Computed values

Formula, Symmetry, Case, Functional, Result, measured
Zr₈Re, R3̄, (224̄3) surface, r2SCAN meta-GGA, vacuum work function 3.30 eV, -
Ag3Sn, Fm-3m, -, r2SCAN meta-GGA, density 9.67 g/cc; energy relative to competing phases 55 meV/atom; cohesion energy 2.91 eV atom⁻¹; density of states at the Fermi level 0.22 per eV per atom, "Ag3Sn (Cu3Ti type (oP8), Pmmn): density = 9.93 g/cm³"
palladium hydride, R3m, -, r2SCAN meta-GGA, density 9.72 g/cc; energy relative to competing phases 37 meV/atom; cohesion energy 3.29 eV atom⁻¹; density of states at the Fermi level 0.23 per eV per atom, PdH (Fm-3m): cohesive energy = 3.29 eV per atom
Cu₂AuTaTe₄, P4̄2m, "temperature: 900, bands: hse06, carriers: electrons, doping: 19", "AMSET without the carriers' screening of phonons (r2SCAN's bands fitted to HSE06's, with spin-orbit coupling)", "AMSET-predicted Seebeck coefficient α at 900 K for 10¹⁹ cm⁻³ electron doping -486 μV K⁻¹; n-type PF_max at 900 K calculated with AMSET 25.0 μW/(cm K²); maximum n-type power factor along the best axis at 900 K (AMSET) 32.0 μW/(cm K²); thermoelectric power factor (PF) anisotropy ratio, best/worst axis, with electron doping optimised for the best axis (AMSET, T = 900 K) 2.9; ZT at optimal n-type doping (T = 900 K, assumed κL) 1.25", -
CsTaW₂N₆, I4₁/a, (100) surface, r2SCAN meta-GGA, ionization energy 5.54 eV, -
bismuth trioxide, Pbcn, -, HSE06 hybrid DFT, magnetization M 0.00 μ_B/atom, -
Hf₂Zr₂CuAu, Cmmm, (110) surface, r2SCAN meta-GGA, specific surface energy 1.86 J/m², -
NiPt₃Si₄, P2₁/m, -, r2SCAN meta-GGA, modulus of elasticity in shear 84 GPa; elastic modulus 220 GPa, -
MnSnGeO₆, P312, -, "r2SCAN+U, by a search for non-collinear orders", M_tot (noncollinear) 0.00 μB per formula unit, -
Tl2GeS4, P21/c, -, DD-r2SCANH with spin-orbit coupling, calculated bandgap 2.82 eV, -
CsYFeS3, Cmcm, -, r2SCAN+rVV10, average volume per atom 26.7 Å³ per atom, -
GaAlO₃, I4̄m2, -, "r2SCAN, harmonic", "lowest Γ-point optical phonon frequency (r2SCAN, negative if imaginary) 115 cm^-1; highest optical phonon frequency at the Gamma point calculated with r2SCAN without LO/TO splitting 778 cm^-1; r2SCAN frequency of the softest cell-doubling mode (imaginary shown as negative) -36 cm^-1; softest unstable phonon frequency calculated with the r2SCAN functional (negative, or 0 if there is none) -37 cm^-1; maximum phonon frequency (r2SCAN) 907 cm^-1", -